Calculated properties

## Al-Ti compound Al<sub>3</sub>Ti (No. 139), substitutional W on the Ti site (WTi), Al3Ti-type structure
DFT (PBEsol) results
remark: not checked against measurements
formation energy relative to that of W's most stable site (extreme Al-rich limit, where a native defect costs no energy): 0.00 eV
formation energy relative to that of W's most stable site (extreme Ti-rich limit, where a native defect costs no energy): 0.00 eV
formation energy relative to that of W's most stable site (chemical potentials midway between their two extremes): 0.00 eV